First-principles data

r2SCAN predicts that Al2NP [P-4m2, tetragonal] (remark: doubtful: the average over energy may be far from the value at the Fermi level itself, and can even change the other way) has a N(E) within ~0.4 eV of EF of 0.117 states/eV per atom.